Calculated properties

Crystal; Case; Theory; Remark; Change in standard Gibbs free energy at 25 °C [kJ mol⁻¹]
aqueous conversion of [Hf(C6H5O3)(OH)(H2O)4]²⁺ (pentagonal bipyramidal, singlet, ligand bound by 1 carbonyl O and 1 phenolic O) to [Hf(C6H5O3)(OH)(H2O)5]²⁺ (dodecahedral, singlet, ligand bound by 1 carbonyl O and 1 phenolic O); "balanced by liquid water; ligand, in any protonation state: maltolate"; LC-ωPBE-D3(BJ)/SMD//B3LYP-D4 with no outer waters; not checked against measurements; 22.8